LAK on r2SCAN geometries run on low-density a-InGaZnO₄ (ρ = 4.75 g/cm³), O atom (of a hydroxyl; neighbours In at 2.22 Å (which has 5 O), In at 2.27 Å (5 O), In at 2.33 Å (5 O); H at 0.980 Å; 0.98 Å from the defect) at an O vacancy holding two H (charge +2; as one H on metal and a hydroxyl; the missing O was bonded to 2 In, 1 Ga and 1 Zn; nearest metals Ga at 1.9 Å, In at 2.2 Å, In at 2.6 Å, Zn at 2.6 Å and Zn at 3.5 Å) (remark: such values missed their lab check; a learned potential made the glass) finished: ¹⁷O quadrupole coupling C_Q (eQV_zz/h) = -5.58 MHz, quadrupolar asymmetry = 0.65